amorphous Ge$_{30}$As$_{16}$S$_{54}$ | HSE06 (remark: a learned potential made the glass) | calculated gap without tail states 2.487 eV
amorphous As$_{56}$Te$_{44}$ | HSE06 (remark: a learned potential made the glass) | calculated gap without tail states 1.390 eV
amorphous Ga$_{8}$Sb$_{24}$Te$_{68}$ | HSE06 (remark: a learned potential made the glass) | calculated gap without tail states 1.275 eV
amorphous Ga$_{8}$Si$_{5}$As$_{29}$Se$_{58}$ | HSE06 (remark: a learned potential made the glass) | calculated gap without tail states 2.244 eV
amorphous Sb19Ge15Te66 | HSE06 (remark: a learned potential made the glass) | calculated gap without tail states 1.161 eV
amorphous Ge$_{11}$As$_{44}$Te$_{45}$ | HSE06 (remark: a learned potential made the glass) | calculated gap without tail states 1.423 eV
amorphous Ge$_{34}$Sb$_{16}$Te$_{42}$Se$_{8}$ | HSE06 (remark: a learned potential made the glass) | calculated gap without tail states 1.292 eV